According to r2SCAN+rVV10, the indium tungsten oxide InWO (P-3) has a mass per unit volume of 10.50 g cm⁻³, a signed distance to the hull of all other phases (positive above) of 65 meV atom⁻¹, an energy of cohesion of 5.64 eV/atom and a total density of states (TDOS) at E_F of 0.27 per eV per atom.
At the r2SCAN+rVV10 level, the nickel zinc arsenide Ni2ZnAs2 (P3m1) shows a mass per unit volume of 7.77 g cm⁻³, a signed distance to the hull of all other phases (positive above) of 162 meV atom⁻¹, an energy of cohesion of 3.65 eV/atom and a total density of states (TDOS) at E_F of 0.50 per eV per atom.
According to DFT-r2SCAN, the gallium molybdenum oxide GaMo3O6 (C2/m) has a mass per unit volume of 5.41 g cm⁻³, a signed distance to the hull of all other phases (positive above) of 92 meV atom⁻¹, an energy of cohesion of 5.54 eV/atom and a total density of states (TDOS) at E_F of 0.20 per eV per atom.
At the r2SCAN+rVV10 level, Sb2Si3S6 (I-43m) shows a mass per unit volume of 3.26 g cm⁻³, a signed distance to the hull of all other phases (positive above) of 104 meV atom⁻¹ and an energy of cohesion of 4.01 eV/atom.
According to DFT-r2SCAN, intermetallic YMgFe2 (Pmma) has a mass per unit volume of 4.62 g cm⁻³, a signed distance to the hull of all other phases (positive above) of 57 meV atom⁻¹, an energy of cohesion of 3.79 eV/atom and a total density of states (TDOS) at E_F of 0.80 per eV per atom.
At the r2SCAN+U level, the gadolinium titanium oxide Gd3TiO6 (P1) shows a mass per unit volume of 7.59 g cm⁻³.
At the r2SCAN+U level, MnGeO2(BO3) (P21/c) shows a mass per unit volume of 4.94 g cm⁻³ and a signed distance to the hull of all other phases (positive above) of 52 meV atom⁻¹.
At the r2SCAN+U level, the cadmium tin molybdenum oxide CdSnMo2O6 (R3) shows a mass per unit volume of 6.87 g cm⁻³ and a signed distance to the hull of all other phases (positive above) of 51 meV atom⁻¹.
According to r2SCAN+rVV10, IrSb3O6 (C2/c) (no spin) has a mass per unit volume of 8.56 g cm⁻³, an energy of cohesion of 4.50 eV/atom and a total density of states (TDOS) at E_F of 0.179 per eV per atom.
At the DFT-r2SCAN level, As2O3 (I213) shows a mass per unit volume of 3.77 g cm⁻³, a signed distance to the hull of all other phases (positive above) of 108 meV atom⁻¹ and an energy of cohesion of 4.01 eV/atom. Measurements on As2O3 (phase not stated) find a density of 3870 kg/m³. Measurements on As2O3 (arsenolite, Fd-3m) find a cohesive energy of 4.1007 eV per atom (0 K).
According to r2SCAN+rVV10, Rb2SrMn4P4 (Amm2) has a mass per unit volume of 4.01 g cm⁻³, a signed distance to the hull of all other phases (positive above) of 31 meV atom⁻¹ and an energy of cohesion of 3.66 eV/atom.
According to r2SCAN+U, the gallium titanium oxide GaTiO3 (Pbam) has a mass per unit volume of 5.11 g cm⁻³ and a signed distance to the hull of all other phases (positive above) of 57 meV atom⁻¹.